Cs4Ca2TeS3 (Cm, #8)
functional: DFT-r2SCAN
atomic volume: 41.2 Å³ per atom

Cs2CdCl2Br2 (I4/mmm, #139)
functional: DFT-HSE06
theoretical electronic band gap: 4.02 eV

NbMnTe4 (P2/m, #10)
functional: rVV10
DOS near E_F (about ±0.2 eV): 0.671 states/eV per atom
spin polarization ratio near the Fermi energy: 11.72 %
isotropic shear modulus μ (Hill approximation): 13.80 GPa
VRH Young's modulus: 35.93 GPa
largest on-site spin moment: 3.308 Bohr magnetons
polycrystalline Poisson's ratio ν (Hill average): 0.302

CsAlS2 (C2/c, #15)
functional: DFT-r2SCAN
directionally averaged hole effective mass (harmonic mean): 1.925 m_0
frequency of the highest optical mode at Γ in the computed cell: 525.6 cm⁻¹